{"formula": "YAl₃N₄", "sg": "Cm", "case": "vanadium incorporated on the Al sublattice, alloy with ordered site occupancy, 2a crystallographic site with 4 adjacent nitrogen atoms, 1.95 Å away on average", "xc": "HSE06 hybrid DFT", "d_min(V–N), q = +2 [Å]": 1.74, "displacement of V from the lattice site in charge state +2 [Å]": 0.05, "d_min(V–N), q = +1 [Å]": 1.81, "displacement of V from the lattice site in charge state +1 [Å]": 0.06, "d_min(V–N), q = 0 [Å]": 1.93, "displacement of V from the lattice site in charge state 0 [Å]": 0.10}